Crystal & Space group & Theory & Result \\
\hline
Li$_2$TlPO$_4$ & I$\bar{4}$2m, No. 121 & HSE06+BSE & binding energy of the lowest direct exciton 0.698 eV; energy of the lowest bright exciton 3.868 eV; refractive index at 589 nm with excitons 2.090 \\
B4N3P & Pm & GGA-PBEsol & mean electron effective mass 0.42 m_e \\
Sc$_3$ZnO & Pm$\bar{3}$m, No. 221 & SevenNet-l3i5 (machine-learned potential) & longitudinal speed of sound in a polycrystal 5.638 km/s; transverse speed of sound in a polycrystal 2.944 km/s; elastic Debye temperature 382.5 K \\
Sr$_2$ZnHg$_3$Al$_4$ & Amm2, No. 38 & PET-OMAD-S (machine-learned potential) & formation energy -0.4 eV/atom \\